Relaxed structures from a DFT study of interstitial B near the interface of HfO2/SiO2 on Si(001) (model 2)

They can include metastable forms and reference structures, such as a clean host or a free molecule. Learned potentials proposed many of the starting structures, and made any amorphous part.

A periodic cell (BH8Hf66O260Si244, charge +1), relaxed in HSE06:
579
Lattice="10.8885 10.8885 0 -10.8885 10.8885 0 -0.2638 -0.329 39.0348" pbc="T T T"
O -2.943 7.989 0.212
O 7.934 7.988 0.218
O 2.724 8.088 0.296
O 2.717 18.973 0.292
O -8.224 13.467 0.393
O 2.665 13.466 0.386
Si 1.62 6.93 0.637
Si -1.887 9.192 0.554
Si 8.997 9.183 0.576
Si -3.533 12.541 0.649
Si 1.63 17.8 0.631
Si -1.929 3.446 0.75
Si -4.056 6.89 0.698
Si 6.811 6.9 0.703
Si 7.334 12.526 0.667
Si -1.915 14.345 0.748
Si -7.058 9.197 0.76
Si 3.833 9.204 0.767
Si -9.308 12.318 0.787
Si 1.576 12.319 0.772
Si -7.154 14.615 0.823
Si 3.738 14.607 0.831
Si -0.135 8.054 1.764
Si -0.131 18.928 1.76
Si -2.867 5.249 1.931
Si -5.426 13.423 1.867
Si 5.457 13.419 1.887
Si -2.875 16.142 1.921
Si -0.126 2.542 1.982
Si -2.808 10.774 2.041
Si -0.121 13.432 1.98
Si 2.601 5.329 2.08
Si -5.529 8.041 2.095
Si 5.353 8.049 2.111
Si -8.214 10.729 2.075
Si 2.668 10.736 2.073
Si 8.079 10.768 2.06
Si 2.608 16.212 2.087
Si -1.432 6.647 3.212
Si -1.436 17.533 3.209
Si 1.206 9.353 3.282
Si -6.788 12.1 3.322
Si 4.093 12.097 3.333
Si -4.198 14.815 3.33
Si 6.69 14.817 3.339
Si 1.208 20.235 3.278
Si 1.2 3.953 3.355
Si 4.01 6.636 3.416
Si -4.193 9.444 3.401
Si 6.692 9.444 3.418
Si -1.376 12.04 3.393
Si 9.513 12.04 3.4
Si 1.203 14.84 3.358
Si 4.018 17.524 3.414
Si -2.779 8.01 4.633
Si -8.224 13.47 4.636
Si 2.662 13.47 4.644
Si -2.778 18.895 4.638
Si -0.131 5.323 4.688
Si 2.594 8.018 4.671
Si -0.055 10.688 4.739
Si -2.796 13.448 4.662
Si 8.093 13.448 4.668
Si -5.529 16.146 4.733
Si 5.36 16.148 4.739
Si -0.135 16.209 4.686
Si 2.598 18.904 4.668
Si -0.052 21.572 4.738
Si -5.538 10.761 4.77
Si 5.346 10.761 4.78
Si -1.461 3.931 6.038
Si -4.142 6.649 6.019
Si 1.263 6.651 6.038
Si -6.928 9.366 6.048
Si -9.559 12.084 6.017
Si 1.326 12.085 6.021
Si -1.463 14.818 6.037
Si -4.143 17.534 6.019
Si 1.263 17.539 6.034
Si -1.442 9.341 6.059
Si 3.958 9.364 6.054
Si -4.143 12.115 6.065
Si 6.744 12.117 6.069
Si -6.9 14.803 6.069
Si 3.988 14.805 6.072
Si -1.44 20.228 6.06
Si -0.057 2.558 7.356
Si -2.809 5.291 7.4
Si 2.626 5.295 7.399
Si -5.535 7.994 7.37
Si -0.076 7.993 7.416
Si 5.354 7.991 7.372
Si -8.25 10.731 7.418
Si -2.803 10.726 7.401
Si 2.635 10.731 7.422
Si 8.087 10.725 7.401
Si -0.06 13.447 7.359
Si -5.506 13.463 7.419
Si 5.382 13.464 7.423
Si -2.81 16.177 7.399
Si 2.624 16.185 7.4
Si -0.074 18.88 7.415
Si 1.279 3.918 8.74
Si -4.169 9.343 8.732
Si 6.72 9.341 8.732
Si -6.863 12.08 8.742
Si -1.424 12.095 8.73
Si 4.024 12.08 8.744
Si 9.467 12.095 8.729
Si 1.277 14.808 8.741
Si -1.439 6.63 8.753
Si 3.998 6.647 8.761
Si 1.274 9.361 8.773
Si -4.151 14.831 8.782
Si 6.738 14.833 8.782
Si -1.438 17.517 8.751
Si 3.997 17.538 8.759
Si 1.277 20.249 8.771
Si -2.738 2.592 10.114
Si -0.096 5.26 10.103
Si -2.801 7.989 10.098
Si 2.647 8.013 10.141
Si -5.516 10.705 10.084
Si -0.122 10.701 10.102
Si 5.372 10.705 10.083
Si -8.218 13.454 10.072
Si -2.74 13.481 10.115
Si 2.669 13.455 10.072
Si -0.097 16.149 10.104
Si -5.53 16.181 10.128
Si 5.358 16.183 10.127
Si -2.798 18.876 10.097
Si 2.648 18.902 10.14
Si -0.12 21.589 10.101
Si 1.241 6.625 11.444
Si -9.612 12.083 11.358
Si -4.113 12.065 11.373
Si 1.275 12.085 11.357
Si 6.776 12.064 11.371
Si 1.242 17.514 11.443
Si -4.14 6.639 11.472
Si -1.479 9.342 11.492
Si -6.857 9.381 11.492
Si 4.032 9.381 11.492
Si -6.865 14.787 11.469
Si 4.023 14.788 11.468
Si -4.138 17.527 11.472
Si -1.477 20.23 11.492
Si -1.401 3.943 11.551
Si -1.402 14.831 11.553
Si -8.293 10.776 12.749
Si 2.595 10.778 12.745
Si -5.431 13.387 12.745
Si 5.458 13.388 12.741
Si 0.04 2.526 12.809
Si 2.614 5.269 12.771
Si -0.135 7.946 12.839
Si -5.44 8.037 12.834
Si 5.452 8.038 12.833
Si -2.839 10.747 12.822
Si 8.051 10.746 12.821
Si 0.038 13.413 12.81
Si 2.613 16.158 12.771
Si -0.134 18.834 12.84
Si -2.831 5.295 12.906
Si -2.831 16.183 12.908
Si 4.046 6.618 14.036
Si 4.042 17.506 14.04
Si -1.376 1.177 14.097
Si 1.273 9.359 14.07
Si -6.904 12.14 14.067
Si -1.379 12.066 14.101
Si 3.985 12.141 14.063
Si 1.276 20.243 14.076
Si 1.396 3.856 14.234
Si -4.143 14.698 14.221
Si 1.395 14.743 14.233
Si 6.745 14.696 14.218
Si -1.53 6.686 14.328
Si -4.204 9.476 14.29
Si 6.687 9.475 14.292
Si -1.528 17.573 14.329
Si -8.036 8.156 15.305
Si 2.853 8.161 15.293
Si -5.91 15.788 15.29
Si 4.979 15.786 15.288
Si -0.347 4.93 15.37
Si -0.223 10.53 15.422
Si -7.471 14 15.408
Si 3.417 14 15.404
Si -0.345 15.817 15.373
Si -0.22 21.421 15.421
Si -2.494 2.648 15.521
Si -5.99 10.532 15.499
Si 4.9 10.535 15.497
Si -2.496 13.538 15.526
Si -2.587 8.453 15.661
Si 8.307 8.451 15.662
O -1.455 3.85 15.884
O -6.993 9.289 15.861
O 3.895 9.292 15.856
O -1.454 14.738 15.89
O -1.35 9.468 15.993
O -1.346 20.358 15.991
O 2.176 7.388 16.549
H -10.464 11.167 16.604
H 0.423 11.161 16.606
O 2.183 18.274 16.569
H 5.279 5.265 16.704
O 0.376 5.374 16.741
H 5.28 16.15 16.702
O 0.383 16.263 16.74
O -2.823 12.77 16.932
O 8.073 12.769 16.928
O -5.797 11.263 16.956
O 5.089 11.267 16.952
O -7.057 13.584 16.974
O 3.83 13.586 16.971
O -3.291 8.296 17.163
O 7.613 8.29 17.166
Si 1.225 6.495 17.463
Si 1.224 17.379 17.475
Si -6.219 12.537 17.874
Si 4.673 12.544 17.87
O 0.133 7.512 18.094
O 0.128 18.392 18.105
Si -3.264 12.315 18.42
Si 7.629 12.314 18.414
O 2.14 5.636 18.493
O -3.25 10.672 18.498
O 7.642 10.672 18.488
O 2.121 16.518 18.519
Si -3.287 9.068 18.585
Si 7.616 9.068 18.585
O -4.79 12.898 18.593
O 6.105 12.903 18.584
O 4.019 7.334 19.031
O -6.879 7.304 19.064
O -7.289 12.308 19.099
O 3.614 12.328 19.107
O -6.772 9.869 19.36
O 4.145 9.895 19.358
O -2.246 1.983 19.55
Si -0.46 7.901 19.521
O -4.533 8.538 19.51
O -2.02 8.466 19.457
O 6.37 8.541 19.509
O -2.243 12.878 19.548
Si -0.459 18.786 19.534
O -2.008 19.367 19.466
Si 3.114 6.138 19.661
Si 3.095 17.006 19.693
Si -6.118 8.483 19.849
Si 4.785 8.498 19.835
O 4.148 5.058 20.238
Si -7.237 11.156 20.195
Si 3.672 11.174 20.2
O 0.571 8.812 20.294
O 4.122 15.916 20.265
O 0.58 19.689 20.307
O -0.811 6.54 20.368
O -0.812 17.433 20.393
O -0.403 3.652 20.649
O -4.19 5.783 20.643
O -4.169 16.69 20.65
O -0.403 14.559 20.657
Si -1.226 2.25 20.804
O 2.09 6.604 20.843
Si -1.221 13.153 20.802
O -0.155 0.991 20.902
O -0.141 11.902 20.898
O 2.072 17.469 20.882
O -8.62 10.735 20.973
O 2.279 10.749 20.958
Si -5.467 15.946 21.238
Si 5.41 15.923 21.248
Hf -2.664 6.832 21.324
O -6.633 8.337 21.398
O 4.269 8.344 21.38
O -6.246 11.516 21.402
O 4.646 11.529 21.422
Hf -2.651 17.725 21.361
Hf 2.023 8.479 21.656
O -5.237 14.418 21.671
O 5.643 14.401 21.696
Hf 2.004 19.359 21.692
Hf 0.124 5.212 21.791
Hf 0.133 16.106 21.816
O -3.851 10.504 21.857
O 7.036 10.506 21.871
Si -9.881 11.367 21.89
Si 1.022 11.381 21.879
O -2.042 2.211 22.217
O -2.041 13.105 22.212
O -1.804 8.713 22.259
O -1.8 19.601 22.29
O -1.787 5.627 22.484
O -4.096 7.908 22.505
O 6.802 7.913 22.537
Si -5.23 11.08 22.538
O -1.776 16.512 22.519
Si 5.658 11.079 22.558
Si -3.25 9.288 22.741
O -10.162 9.971 22.718
O 0.739 9.979 22.694
O -5.818 5.684 22.767
O 5.077 5.697 22.758
Si 7.643 9.299 22.766
O 1.526 1.622 22.863
O 0.613 7.291 22.892
O 1.54 12.51 22.87
O 0.598 18.179 22.938
O 1.968 4.943 23.015
O 1.972 15.833 23.077
O -0.206 3.879 23.265
O -0.189 14.75 23.272
O -7.962 8.104 23.498
O 2.937 8.116 23.468
O -4.935 12.334 23.529
Hf -5.958 7.672 23.569
Hf 4.941 7.689 23.581
O -5.595 9.913 23.633
O 5.288 9.903 23.638
O 5.96 12.329 23.557
Hf -5.489 14.443 23.605
Hf 5.391 14.441 23.631
Hf -0.457 8.725 23.9
Hf -1.842 3.04 23.986
Hf -1.841 13.932 23.981
Hf -0.479 19.616 23.957
Hf 1.52 3.182 24.11
Hf 1.528 14.058 24.134
O -3.666 3.859 24.313
O -3.014 9.77 24.273
O 7.891 9.802 24.288
O -7.262 13.823 24.291
O 3.629 13.79 24.325
O -3.661 14.749 24.299
Hf 2.022 6.464 24.37
Hf 1.998 17.353 24.423
O -1.834 7.507 24.818
O -1.871 18.424 24.895
O -0.213 2.233 25.214
O 3.846 6.518 25.158
O -4.716 7.454 25.188
O 6.171 7.47 25.231
O -0.22 13.118 25.232
O 3.834 17.393 25.175
O 0.801 5.103 25.347
Hf -4.369 11.175 25.308
Hf 6.569 11.211 25.33
O -0.102 10.096 25.387
O -2.709 12.584 25.366
O 8.202 12.6 25.396
O 0.753 15.996 25.408
O -0.078 20.974 25.43
O 0.726 7.714 25.524
O 0.689 18.578 25.579
O -5.626 15.265 25.822
O -1.75 4.329 25.944
O -1.778 15.21 25.948
O 5.241 15.246 25.856
Hf -0.826 6.162 26.009
O 1.943 3.08 26.127
Hf -0.873 17.064 26.068
Hf -3.177 8.418 26.197
O -5.128 12.835 26.166
O 5.772 12.826 26.228
O 1.94 13.985 26.154
Hf 7.66 8.471 26.292
Hf -1.164 11.559 26.361
Hf 9.771 11.577 26.399
Hf -6.998 13.679 26.391
Hf 3.886 13.667 26.436
Hf -3.747 14.387 26.429
Hf -3.731 3.516 26.455
O 5.567 10.013 26.47
O -5.433 10.073 26.465
O -2.782 10.359 26.637
Hf -5.662 6.29 26.737
Hf 5.239 6.301 26.73
O 8.149 10.398 26.668
Hf 1.088 9.256 27.014
Hf 0.202 3.54 27.051
Hf 0.17 14.423 27.054
Hf 1.053 20.1 27.087
O -1.734 7.458 27.311
O -7.925 8.914 27.287
O 2.997 8.954 27.256
O 3.368 11.94 27.364
O -7.522 11.984 27.372
O -1.735 18.409 27.388
O -4.034 5.174 27.537
O -4.043 16.029 27.555
O -4.399 7.746 27.668
O -1.109 2.154 27.797
O -0.079 5.44 27.785
O 6.489 7.726 27.76
O -1.196 13.03 27.789
O -10.772 10.795 27.925
O 0.06 10.796 27.891
O -0.197 16.294 27.856
O 3.885 6.359 28.222
Hf -6.484 10.243 28.202
Hf 4.476 10.242 28.199
O -7.039 14.582 28.221
O 3.797 14.491 28.305
O 3.919 17.191 28.265
O -3.695 13.582 28.392
O 7.3 13.638 28.379
O 0.819 7.948 28.476
O 1.121 2.668 28.607
O 1.067 13.519 28.597
O 0.808 18.789 28.577
O -4.416 10.233 29.068
O 6.502 10.183 29.059
Hf -0.837 6.909 29.183
Hf 2.955 12.861 29.245
Hf -7.902 12.997 29.225
Hf -0.894 17.812 29.246
Hf 2.747 7.887 29.316
Hf -8.124 7.833 29.375
O 2.555 10.102 29.416
Hf -3.67 4.484 29.544
O -6.27 8.591 29.55
O -8.33 10.018 29.468
O -6.264 11.842 29.496
O 4.681 11.84 29.499
Hf -0.313 12.182 29.543
Hf -3.749 15.35 29.537
Hf -0.211 1.304 29.606
O 4.591 8.617 29.566
O -1.846 5.227 29.677
Hf -4.348 8.109 29.652
Hf -4.292 12.117 29.722
Hf 6.686 12.14 29.721
Hf 6.53 8.219 29.768
O -2.157 8.335 29.827
O -1.975 16.151 29.798
Hf 4.15 5.016 29.904
O -4.834 6.11 29.95
O 6.028 6.111 29.957
O 8.741 11.579 29.973
Hf 4.158 15.791 29.992
O -2.18 19.23 30.026
O -2.303 11.625 30.174
O 5.625 14.241 30.251
O -5.365 14.254 30.262
O 2.746 6.206 30.53
O 2.695 17 30.531
O -9.147 12.203 30.626
O 1.568 12.175 30.568
O 2.909 3.54 30.726
O -0.16 10.367 30.713
O 2.896 14.274 30.821
O -0.062 21.304 30.851
O -0.157 6.421 31.004
O -0.182 17.256 31.028
O -0.258 2.783 31.145
O -0.375 13.665 31.115
O 1.832 8.302 31.162
Hf -2.001 9.933 31.2
Hf 8.904 10.059 31.279
Hf 1.862 10.253 31.316
O 1.974 19.19 31.295
O -3.033 3.862 31.406
Hf -8.89 10.282 31.398
O -3.181 14.567 31.438
Hf -1.111 4.629 31.598
O -3.805 8.851 31.552
O 6.955 9.211 31.636
O 6.804 12.192 31.632
Hf -1.206 15.504 31.635
O -4.712 11.968 31.764
O -7.04 10.595 32.137
Hf 1.454 13.642 32.088
O 4.921 15.834 32.102
Hf 1.657 2.817 32.15
O 4.968 5.056 32.151
O 3.597 10.434 32.165
Hf 1.545 6.592 32.284
Hf 6.066 13.925 32.335
Hf -5.036 14.083 32.35
Hf 1.504 17.439 32.288
O 0.901 4.632 32.489
O 0.766 15.454 32.532
O -5.668 7.607 32.707
O 5.293 7.722 32.716
Si -5.583 10.887 32.743
O 4.503 12.771 32.946
Si -4.607 8.788 32.987
O 1.261 11.634 32.98
Si 6.275 8.95 33.111
O -9.501 11.597 33.051
O -7.153 13.422 33.114
Si -6.23 6.144 33.189
Si 4.732 6.282 33.236
O -2.013 10.28 33.164
O 9.036 10.308 33.247
O -1.783 5.317 33.319
O -1.918 16.182 33.324
O 3.158 6.402 33.438
Si 4.313 11.227 33.359
O 3.089 17.153 33.421
O 0.526 7.674 33.591
O 0.483 18.475 33.615
O 5.582 10.278 33.731
O -5.677 11.85 34.067
B -6.891 12.491 34.093
O -3.541 8.515 34.188
O 7.444 8.528 34.161
O -4.494 14.41 34.169
O 6.554 14.351 34.195
O 1.143 2.727 34.405
O 1.614 13.529 34.443
O -5.397 5.863 34.519
O 5.635 5.992 34.539
Si 1.775 11.842 34.508
Si -2.349 9.582 34.602
Si 8.615 9.577 34.639
Si -9.34 12.009 34.592
O 3.272 11.292 34.651
Si -1.737 5.257 34.92
Si -1.659 16.006 34.9
O -7.786 12.043 35.021
Si 0.013 7.723 35.103
O -0.703 14.688 35.076
Si 0.011 18.518 35.141
Si -4.571 4.666 35.213
O -0.977 9.003 35.239
Si -4.547 15.605 35.236
O -0.972 19.786 35.327
O -0.935 3.917 35.367
O -0.921 6.488 35.53
Si 0.805 14.458 35.592
O -0.878 17.236 35.553
Si 0.601 3.649 35.684
O -3.148 5.251 35.679
O -10.223 11.297 35.717
O 0.846 11.29 35.692
O -3.036 15.876 35.724
O 1.514 4.947 35.825
O -2.993 10.479 35.797
O 7.963 10.483 35.827
O 1.62 15.8 35.818
O 1.299 7.599 36.113
O 1.322 18.429 36.12
O 5.437 15.188 36.51
O -5.478 15.262 36.495
Si 1.855 6.223 36.786
Si 1.914 17.071 36.795
O 0.755 13.546 36.918
O 0.715 2.673 36.964
O 3.468 6.22 36.979
Si 0.268 12.003 37.041
O 3.523 17.096 36.998
Si 0.2 1.138 37.107
O -1.33 11.956 37.096
O -1.392 1.123 37.241
Si -2.54 10.896 37.297
Si 8.327 10.893 37.344
Si 4.617 5.244 37.592
Si 4.662 16.093 37.591
O -3.752 11.611 38.12
O 7.078 11.566 38.149
O 1.071 5.959 38.191
O -1.943 9.645 38.159
O 8.946 9.643 38.191
O 1.115 16.801 38.191
H -1.822 3.522 38.405
O -5.141 6.064 38.419
O 5.698 6.105 38.425
O -10.026 11.329 38.388
O 0.863 11.331 38.372
H -1.798 14.395 38.397
O 3.913 4.128 38.49
O 3.933 15.005 38.506
H -6.701 9.462 38.583
H 4.195 9.465 38.591
